Computed values

At the r²SCAN+rVV10 level, the reaction [C5H13O2Si]* + Mo(PhEt)2 → [C5H13O2Si]Mo(PhEt)* + PhEt (Mo(PhEt)2 = bis(ethylbenzene)molybdenum) at a full inhibitor layer of trimethoxy(propyl)silane (bound by Si(nPr)(OMe)3 → SiC5H13O2* + CH2O* + ½ H2; 2.0 per nm²) on Mo(110) (clean surface) (in-plane cell area 1.54 nm²) (remark: not checked against measurements) shows a ΔE, separated reactants → separated products of 0.81 eV. At the r²SCAN+rVV10//rev-vdW-DF2 level, the surface reaction CH3OH_ads → CH2OH_ads + H_ads on single-crystal Ru(0001) (remark: not checked against measurements) shows a ΔE_rxn (species adsorbed separately) of -0.35 eV. According to r²SCAN+rVV10, the etch step (*Si)SiCl3 → *SiCl + SiCl2(g) (SiCl2 leaving; once the site has reacted with 2 HCl) on Si(111) terminated with one Cl per outermost Si atom (1.15 nm² slab cell) (remark: this method missed its lab check on desorption; includes the strain of a crowded layer) has a reaction energy to the separated products of 0.42 eV and a desorption energy of the gaseous reaction product of 0.31 eV. At the HSE06-D3(BJ)//r²SCAN+rVV10 level, the reaction [C2H3O2]* + RuCp2 → C5H5* + [C2H3O2]Ru(C5H5) (RuCp2 = bis(cyclopentadienyl)ruthenium) at a full inhibitor layer of acetic acid (bound by AcOH + OH* → C2H3O2* + H2O; 3.4 per nm²) on a-SiO2 with a surface OH coverage of 4.1 per nm² (in-plane cell area 1.45 nm²) (remark: not checked against measurements; one patch of a glass that a learned potential made; the slab has a lower form) shows a reaction energy from the separated reactants to the adsorbed products of 1.43 eV.